orthorhombic Hf2SrBaO6 in Amm2, No. 38 was studied in PBEsol, where its formation energy from the elements equals -3.50 eV per atom.
orthorhombic gallium tantalate (GaTaO4) in Cmc21, No. 36 (-1% (010) biaxial strain) was studied in PET-OMat-S (machine-learned potential), where its volume per atom equals 12.8 Å3/atom.
HgMnSSe in P3m1 (on the lattice of HgZnSSe) was studied in WC, where its magnetic moment per atom equals 1.25 μB/atom.
A two-dimensional crystal of GaInTe2 was studied in PBEsol (remark: doubtful), where its ionisation energy equals 5.38 eV.
Within SCAN, cubic MoHgCsS4 in F-43m, No. 216 is found to have a calculated band gap of 0.00 eV.
Within PBE, hexagonal In2ZnSiO6 in P-6m2, No. 187 is found to have a stiffness matrix element C44 of 51.24 GPa.
Within MACE-MPA-0 (machine-learned potential), trigonal Nb2TaC3 in P-3m1, No. 164 (+0.8% (0001) biaxial strain) is found to have a volume per atom of 11.5 Å3/atom.
In3PAs2 in Imm2 was studied in PBE, where its volumetric mass density equals 5.095 g/cc, its mean distance to the closest neighbouring atom equals 2.617 Å, its a-axis length equals 4.321 Å, its unit cell dimension b equals 12.97 Å, its unit-cell edge length c equals 6.111 Å and its mean distance d_avg of the 4 nearest atoms from the In site equals 2.647 Å.
cubic cesium germanium tribromide was studied in SCAN, where its calculated direct band gap equals 0.667 eV.
MoSi2-type Hf2Cu in I4/mmm (on the lattice of Hf2Pd) was studied in PBEsol, where its softest optical mode frequency at q = 0 (negative if unstable) equals 111.5 cm⁻¹.
Within r2SCAN0, orthorhombic MgPb2SSe2 in Immm, No. 71 is found to have a calculated band gap of 2.02 eV.
Within PBEsol, Hf2MoCN2 in P3m1 (-1.5% biaxial strain in the (0001) plane) is found to have a N(E) within ~0.2 eV of E_F of 0.344 states/eV per atom, a strain-induced change in total energy of 7.645 meV/atom and a mean in-plane stress σ_∥ (positive = tensile) of -7.086 GPa.